Simulation summary

When Sb substituting for Ti in Tl3TiOF5 (P1) (1 in 4) is calculated with PBEsol, the theoretical largest spacing between adjacent energy levels near the Fermi level is 1.524 eV and the theoretical energy gap between occupied and unoccupied states is 0.000 eV.

When $\mathrm{As_{S}}$ in 1T-niobium disulfide (1 in 18) is calculated with OFR2, the density of states N(E) averaged over approximately E$_{F}$ ± 0.4 eV is 0.534 states/eV per atom.

When a (100)-oriented slab of Pt$_{2}$AgZn$_{2}$ (about 7 Å thick (on the ordered crystal's own axes)) is calculated with HSE06, the WF is 4.6 eV.

We ran PBEsol+DMFT on the (11$\bar{2}$0) surface plane of V$_{2}$AlN (R$\bar{3}$m) (4.3 Å film) and found that its largest paramagnetic-state d-shell local moment at long times is 0.308 μB, its maximum equal-time d-shell moment is 1.840 μB and its m*/m$_{band}$ is 1.332.

We ran r2SCAN on $\mathrm{P_{O}}$ in iron(II,III) oxide (Fe$_{3}$O$_{4}$) (I4$_{1}$/amd) (1 in 16) (remark: doubtful) and found that its density of states N(E) averaged over approximately E$_{F}$ ± 0.4 eV is 0.433 states/eV per atom, its spin polarization P close to the Fermi level is -98.55 % and its M$_{tot}$ per cell is 47 μB.

When NbV$_{7}$B$_{8}$ (C2) is calculated with HSE06, the formation enthalpy is -0.9 eV per atom.

When ordered Zr$_{0.5}$Ti$_{1.5}$Mn (P4/mmm) is calculated with HSE06, the theoretical band gap E$_{g}$ is 0.0 eV.

We ran LDA on Br substituting for Se (site 2 of 3) in Ga8TeSe3S4 (P1) (1 in 6) (remark: doubtful: it includes the strain energy of another functional's geometry) and found that its substitutional energy is 0.6 eV.

When the (001) surface of GeSi3 (Pmmn) (5.5 Å film, hydrogen-capped) is calculated with HSE06, the theoretical band gap E$_{g}$ is 2.7 eV.

We ran revTPSS on a 2D slab of SiAsS (P$\bar{1}$) (4 layers) (remark: doubtful: the cell may not be fully relaxed) and found that its theoretical smallest valence-to-conduction band gap at the same k-point is 2.030 eV.

When BaAu3Si (I4mm) is calculated with HISS, the density of states N(E) averaged over approximately E$_{F}$ ± 0.4 eV is 0.329 states/eV per atom.

We ran r²SCAN-L on $\mathrm{Ta_{Nb}}$ in NbPt$_{5}$Pd$_{2}$ (I4/mmm) (1 in 5) and found that its substitutional energy is -0.2 eV.

We ran LDA on neutral $\mathrm{Bi_{Te}}$ (site 1 of 2) in Y$_{4}$BiTe$_{3}$ (I4/mmm) (40-atom cell, from the pure elements) (remark: doubtful: it includes the strain energy of another functional's geometry) and found that its formation energy E$_{f}$ is 0.6 eV.

We ran r2SCAN on the (110) surface plane of Rh$_{2}$NiAl (Fm$\bar{3}$m) (6.2 Å film) and found that its density of states N(E) averaged over approximately E$_{F}$ ± 0.2 eV is 0.567 states/eV per atom, its spin polarization P close to the Fermi level is -36.91 % and its maximum site-projected spin moment is 1.165 μB.

We ran r2SCAN on the (111) surface of ZrCd3 (Pm-3m) (12.5 Å film) and found that its WF is 3.7 eV.

When a 2D slab of InSnCrF$_{6}$ (P3) (1 layer) is calculated with rev-vdW-DF2, the mean nearest-neighbour (NN) spacing is 1.999 Å, the vertical distance between the top and bottom atoms is 3.660 Å and the lattice parameter along the a axis is 5.817 Å.

When ordered Ga$_{6}$Te$_{1.5}$Se$_{1.5}$S$_{2}$ (P2/m) is calculated with PBEsol, the mean atomic volume is 21 A^3/atom.

When the (100) surface plane of niobium oxide arsenate (NbAsO$_{5}$) (P4/n) (9.9 Å film) is calculated with MS0, the ionization potential (IP) is 7.9 eV.

When $\mathrm{Sb_{Hg}}$ (site 3 of 3) in ordered Mg$_{0.125}$Cd$_{0.5}$Hg$_{0.375}$S (P3m1) (1 in 9) is calculated with r²SCAN+D3(BJ) (remark: doubtful: the moment doesn't fit the electron count, so bands are partly filled on this k-mesh), the M$_{tot}$ per cell is 0.556 μB and the maximum site-projected spin moment is 0.184 μB.

We ran SOGGA on the (010) surface plane of ordered K$_{0.5}$Na$_{0.5}$TlO (Cm) (5.3 Å film) and found that its electron affinity χ is 2.4 eV.

We ran r²SCAN-L on $\mathrm{Pt_{Ni}}$ in TiNi$_{2}$Cu (P4/mmm) (12.5% Pt) and found that its density of states N(E) averaged over approximately E$_{F}$ ± 0.4 eV is 0.526 states/eV per atom.

When the (010) surface plane of SrAgAl$_{2}$Si (Imm2) (10.9 Å film) is calculated with r2SCAN, the density of states N(E) averaged over approximately E$_{F}$ ± 0.2 eV is 0.347 states/eV per atom.

We ran HSEsol on Pt$_{2}$AuAg$_{8}$ (C2/m) and found that its theoretical band gap E$_{g}$ is 0.0 eV.

We ran PBEsol on Ti3VC2N2 (C2/m) (remark: without LO-TO splitting) and found that its highest optical phonon frequency at Γ is 711 cm^-1.